Computed values

Q: What does r²SCAN give for MgTiN$_2$ (space group No. 166) (no spin)?
A: The mean atomic volume is 9.8 Å^3/atom.

Task: estimate the r²SCAN result for the (1 0 0) face of Ba$_2$Hf$_3$O$_8$ (space group No. 12).
Answer: surface formation energy 0.65 J/m²